{"compound": "SnSi5C6", "space_group": "C2", "system": "under an applied pressure of 15 GPa", "method": "PBE", "reciprocal of the direction-averaged inverse hole effective mass [m0]": 0.566}
{"compound": "Sc2Cd3SnO8", "space_group": "Cm", "system": "+3% uniaxial strain along [001]", "method": "PBEsol", "reciprocal of the direction-averaged inverse hole effective mass [m0]": 4.271, "E(ε) − E(0) [meV atom⁻¹]": 3.383, "axial stress under uniaxial loading (tensile positive) [GPa]": 2.803}
{"compound": "Pb2ZrSnO6", "space_group": "Amm2", "system": "+2% (001) biaxial strain, out-of-plane dimension fixed", "method": "PBE", "remark": "doubtful", "reciprocal of the direction-averaged inverse hole effective mass [m0]": 1.596}
{"compound": "BaSrTi2O6 (BST50)", "space_group": "P4/mmm", "system": "uniaxially strained by +0.75% along [001]", "method": "PBE", "remark": "doubtful", "reciprocal of the direction-averaged inverse hole effective mass [m0]": 1.181}
{"compound": "Sc2AlN3", "space_group": "P-3m1", "method": "WC", "reciprocal of the direction-averaged inverse hole effective mass [m0]": 0.432}
{"compound": "Sn3Ge2SiN8", "space_group": "Pm", "method": "mBJ", "remark": "doubtful", "reciprocal of the direction-averaged inverse hole effective mass [m0]": 2.323}
{"compound": "TaSbO5", "space_group": "Pm", "system": "(100) plane strained biaxially by +1.6%", "method": "GLLB-SC", "reciprocal of the direction-averaged inverse hole effective mass [m0]": 2.382}
{"compound": "HfSi2O6", "space_group": "C222", "method": "rSCAN", "remark": "doubtful", "reciprocal of the direction-averaged inverse hole effective mass [m0]": 1.966}